zircon-type ZrSiO4, complex of lanthanum on the zirconium site and lanthanum on the zirconium site (LaZr–LaZr), charge +2, spin 2, about C2 symmetry, nucleus: O with 1 Si at 1.65 Å and 1 Zr at 2.12 Å, with the most spin, mean of 2 alike; r2SCAN on HSE06 geometries (remark: the defect's images may have set the spin's place; in a test radical the isotropic part was over 25% off the all-electron value); isotropic ¹⁷O hyperfine coupling a -18.7 MHz; axial ¹⁷O hyperfine coupling b (A∥ = a + 2b) -21.1 MHz
corundum (Al2O3), gold at an interstitial site (Au_i), charge 0, spin 1/2, about C1 symmetry, nucleus: O with 3 Al at 1.80 to 1.90 Å and 1 Au at 2.19 Å, 2.19 Å from the atom with the most spin; r2SCAN on HSE06 geometries (remark: this charge is never the stable one; in a test radical the isotropic part was over 25% off the all-electron value); isotropic ¹⁷O hyperfine coupling a -134 MHz; axial ¹⁷O hyperfine coupling b (A∥ = a + 2b) -21.6 MHz
polar orthorhombic HfO2 (space group Pca21), complex of carbon on the oxygen site and silicon on the hafnium site (CO–SiHf), charge +1, spin 1/2, on the O site with 4 Hf at a mean 2.18 Å, about C1 symmetry, nucleus: O with 1 C at 1.43 Å and 3 Hf at 2.13 to 2.36 Å, 1.43 Å from the atom with the most spin; DD-PBE0 on HSE06 geometries (remark: the electron may be partly the host's own); isotropic ¹⁷O hyperfine coupling a -7.99 MHz; axial ¹⁷O hyperfine coupling b (A∥ = a + 2b) -15.0 MHz; quadrupole coupling eQVzz/h of ¹⁷O -7.43 MHz; net spin on the atom (in its Voronoi cell) 0.088 electrons
rutile SnO2 (space group P42/mnm), Sc on Sn's site, charge +1, spin 1, about C2v symmetry, nucleus: O with 2 Sn at 2.18 Å and 1 Sc at 2.27 Å, with the most spin, mean of 2 alike; PBEsol on HSE06 geometries (remark: not a gapped ground state in this method); isotropic ¹⁷O hyperfine coupling a -9.80 MHz; axial ¹⁷O hyperfine coupling b (A∥ = a + 2b) -38.2 MHz; quadrupole coupling eQVzz/h of ¹⁷O -5.44 MHz; net spin on the atom (in its Voronoi cell) 0.536 electrons
monoclinic ZrO2 (space group P21/c), complex of titanium on the zirconium site and an oxygen vacancy (TiZr–VO), charge -1, spin 1/2, on the O site with 3 Zr at a mean 2.09 Å, about C1 symmetry, nucleus: O with 3 Zr at 2.12 to 2.26 Å and 1 Ti at 2.18 Å, 2.18 Å from the atom with the most spin; PBEsol on HSE06 geometries; isotropic ¹⁷O hyperfine coupling a 2.61 MHz; axial ¹⁷O hyperfine coupling b (A∥ = a + 2b) 1.50 MHz; net spin on the atom (in its Voronoi cell) 0.019 electrons
cubic Y2O3, tin on the yttrium site (SnY), charge -2, spin 1/2, on the Y site with 6 O at a mean 2.28 Å, about C3 symmetry, nucleus: O with 4 Y at 2.25 to 2.29 Å, 3.83 Å from the atom with the most spin, mean of 3 alike; DFT-HSE06 (remark: this charge is never the stable one); isotropic ¹⁷O hyperfine coupling a -10.9 MHz; axial ¹⁷O hyperfine coupling b (A∥ = a + 2b) -2.62 MHz; quadrupole coupling eQVzz/h of ¹⁷O -0.80 MHz; field-gradient asymmetry η 0.38; net spin on the atom (in its Voronoi cell) 0.044 electrons; net s spin on the atom (in its PAW sphere) 0.001 electrons
hafnon (HfSiO4), complex of phosphorus on the silicon site and a silicon vacancy (PSi–VSi), charge 0, spin 1/2, about C1 symmetry, nucleus: O with 2 Hf at 1.94 to 1.97 Å, 2.5 Å from the atom with the most spin; DFT-HSE06; isotropic ¹⁷O hyperfine coupling a -18.0 MHz; axial ¹⁷O hyperfine coupling b (A∥ = a + 2b) -5.40 MHz; net spin on the atom (in its Voronoi cell) 0.030 electrons; net s spin on the atom (in its PAW sphere) 0.002 electrons; net p spin on the atom (in its PAW sphere) 0.026 electrons
rutile GeO2 (space group P42/mnm), F on O's site next to a vacancy of O, charge 0, spin 1/2, about C2v symmetry, nucleus: O with 3 Ge at 1.88 to 1.89 Å, 4.37 Å from the atom with the most spin, mean of 4 alike; r2SCAN on HSE06 geometries (remark: in a test radical the isotropic part was over 25% off the all-electron value); isotropic ¹⁷O hyperfine coupling a -8.79 MHz; axial ¹⁷O hyperfine coupling b (A∥ = a + 2b) -0.87 MHz
magnesium oxide MgO (space group Fm-3m), complex of nitrogen on the oxygen site and titanium on the magnesium site (NO–TiMg), charge +2, spin 1/2, about C2v symmetry, nucleus: O with 6 Mg at 2.05 to 2.11 Å, 3.05 Å from the atom with the most spin, mean of 4 alike; DFT-HSE06; isotropic ¹⁷O hyperfine coupling a -0.21 MHz; axial ¹⁷O hyperfine coupling b (A∥ = a + 2b) -1.39 MHz; quadrupole coupling eQVzz/h of ¹⁷O 0.17 MHz; field-gradient asymmetry η 0.60; net spin on the atom (in its Voronoi cell) 0.006 electrons; net p spin on the atom (in its PAW sphere) 0.005 electrons
hafnium zirconium oxide HfZrO4 (space group Pc), complex of gallium on the hafnium site and silicon on the hafnium site (GaHf–SiHf), polar orthorhombic phase, Hf and Zr in alternate (001) planes, charge 0, spin 1/2, about C1 symmetry, nucleus: O with 1 Si at 1.74 Å and 1 Zr at 2.39 Å, with the most spin; r2SCAN on HSE06 geometries (remark: a lower, rearranged state exists; in a test radical the isotropic part was over 25% off the all-electron value); isotropic ¹⁷O hyperfine coupling a -89.1 MHz; axial ¹⁷O hyperfine coupling b (A∥ = a + 2b) -107 MHz
alpha-quartz SiO2 (space group P3221), Cd on Si's site, charge +2, spin 2, about C2 symmetry, nucleus: O with 2 Si at 1.59 to 1.63 Å, 2.47 Å from the atom with the most spin, mean of 2 alike; r2SCAN on HSE06 geometries (remark: a lower, rearranged state exists; the ground state is unsure; in a test radical the isotropic part was over 25% off the all-electron value); isotropic ¹⁷O hyperfine coupling a -2.99 MHz; axial ¹⁷O hyperfine coupling b (A∥ = a + 2b) -5.60 MHz
beta-Ga2O3 (space group C2/m), Hf on Ga's site next to Mg on Ga's site, charge +1, spin 1/2, on the Ga site with 6 O at a mean 2.00 Å and the Ga site with 6 O at a mean 2.00 Å, about C1 symmetry, nucleus: O with 3 Ga at 1.85 to 1.93 Å, 2.75 Å from the atom with the most spin; r2SCAN on HSE06 geometries (remark: in a test radical the isotropic part was over 25% off the all-electron value); isotropic ¹⁷O hyperfine coupling a -7.06 MHz; axial ¹⁷O hyperfine coupling b (A∥ = a + 2b) -8.80 MHz